Compound  Space group  Case  Theory  Remark  Result
Sn2InAg  P-6m2  -  r2SCAN meta-GGA  -  energy of formation 0.12 eV/atom
Sn4SSeTe2  Pm  (001) biaxial strain, ε = +0.8%  MACE-MPA-0 (machine-learned potential)  doubtful: it relaxed to a cell whose proportions differ from the given one's by over 8%  energy relative to the unstrained cell 0.332 meV/atom; mean in-plane stress, positive in tension 0.214 GPa